ordered Mg0.2Cd0.8Se [I-4] by AMSET without the carriers' screening of phonons (r2SCAN's bands fitted to HSE06's, with spin-orbit coupling) → p-type carrier mobility at 600 K computed with AMSET 9 cm²/(V s), (S²σ)_max for hole doping (AMSET, T = 600 K) 8.1 μW/(cm K²), S (AMSET, p = 10¹⁹ cm⁻³, T = 600 K) 426 uV/K, maximum p-type thermoelectric figure of merit at 600 K (assumed κL) 0.37, hole drift mobility along the second-best axis at T = 600 K from AMSET 9 cm²/(V s), hole POP scattering rate at 600 K (undoped crystal) 200.9 per ps
ordered HgAs1.5P0.5 [P212121], temperature: 600, bands: hse06, carriers: holes, doping: 19 by AMSET without the carriers' screening of phonons (r2SCAN's bands fitted to HSE06's, with spin-orbit coupling) → p-type carrier mobility at 600 K computed with AMSET 32 cm²/(V s), hole drift mobility along the second-best axis at T = 600 K from AMSET 25 cm²/(V s), ratio of POP to total scattering rate for holes in the pristine crystal at T = 600 K 93 %, hole POP scattering rate at 600 K (undoped crystal) 93.0 per ps, μh (p = 10¹⁹ cm⁻³, 600 K, AMSET) 29 cm²/(V s), σ (p = 10¹⁹ cm⁻³, 600 K, AMSET) 46 S/cm
HgIn2Se4 [P-42m], temperature: 600, bands: hse06, carriers: holes, doping: 19 by AMSET without the carriers' screening of phonons (r2SCAN's bands fitted to HSE06's, with spin-orbit coupling) → p-type carrier mobility at 600 K computed with AMSET 6 cm²/(V s), hole drift mobility along the second-best axis at T = 600 K from AMSET 7 cm²/(V s), ratio of POP to total scattering rate for holes in the pristine crystal at T = 600 K 92 %, hole POP scattering rate at 600 K (undoped crystal) 240.9 per ps, μh (p = 10¹⁹ cm⁻³, 600 K, AMSET) 6 cm²/(V s), σ (p = 10¹⁹ cm⁻³, 600 K, AMSET) 10 S/cm
B2CS [I-42d] by AMSET without the carriers' screening of phonons (r2SCAN's bands fitted to HSE06's, with spin-orbit coupling) → p-type carrier mobility at 600 K computed with AMSET 216 cm²/(V s), (S²σ)_max for hole doping (AMSET, T = 600 K) 28.2 μW/(cm K²), S (AMSET, p = 10¹⁹ cm⁻³, T = 600 K) 357 uV/K, maximum p-type thermoelectric figure of merit at 600 K (assumed κL) 1.04, hole drift mobility along the second-best axis at T = 600 K from AMSET 208 cm²/(V s), hole POP scattering rate at 600 K (undoped crystal) 11.5 per ps
AgZnGaS3 [Cm] by AMSET without the carriers' screening of phonons (r2SCAN's bands fitted to HSE06's, with spin-orbit coupling) → p-type carrier mobility at 600 K computed with AMSET 7 cm²/(V s), (S²σ)_max for hole doping (AMSET, T = 600 K) 7.0 μW/(cm K²), S (AMSET, p = 10¹⁹ cm⁻³, T = 600 K) 465 uV/K, maximum p-type thermoelectric figure of merit at 600 K (assumed κL) 0.35, hole drift mobility along the second-best axis at T = 600 K from AMSET 2 cm²/(V s), hole POP scattering rate at 600 K (undoped crystal) 232.7 per ps
Au4WO5 [I4], temperature: 600, bands: hse06, carriers: holes, doping: 19 by AMSET without the carriers' screening of phonons (r2SCAN's bands fitted to HSE06's, with spin-orbit coupling) → p-type carrier mobility at 600 K computed with AMSET 8 cm²/(V s), hole drift mobility along the second-best axis at T = 600 K from AMSET 7 cm²/(V s), ratio of POP to total scattering rate for holes in the pristine crystal at T = 600 K 74 %, hole POP scattering rate at 600 K (undoped crystal) 123.0 per ps, μh (p = 10¹⁹ cm⁻³, 600 K, AMSET) 7 cm²/(V s), σ (p = 10¹⁹ cm⁻³, 600 K, AMSET) 11 S/cm
delafossite CuInO2 [R-3m] by AMSET without the carriers' screening of phonons (r2SCAN's bands fitted to HSE06's, with spin-orbit coupling) → p-type carrier mobility at 600 K computed with AMSET 2 cm²/(V s), (S²σ)_max for hole doping (AMSET, T = 600 K) 10.7 μW/(cm K²), S (AMSET, p = 10¹⁹ cm⁻³, T = 600 K) 599 uV/K, maximum p-type thermoelectric figure of merit at 600 K (assumed κL) 0.51, hole drift mobility along the second-best axis at T = 600 K from AMSET 3 cm²/(V s), hole POP scattering rate at 600 K (undoped crystal) 328.0 per ps
monoclinic RuP4, temperature: 600, bands: hse06, carriers: holes, doping: 19 by AMSET without the carriers' screening of phonons (r2SCAN's bands fitted to HSE06's, with spin-orbit coupling) → p-type carrier mobility at 600 K computed with AMSET 76 cm²/(V s), hole drift mobility along the second-best axis at T = 600 K from AMSET 66 cm²/(V s), ratio of POP to total scattering rate for holes in the pristine crystal at T = 600 K 91 %, hole POP scattering rate at 600 K (undoped crystal) 34.8 per ps, μh (p = 10¹⁹ cm⁻³, 600 K, AMSET) 59 cm²/(V s), σ (p = 10¹⁹ cm⁻³, 600 K, AMSET) 94 S/cm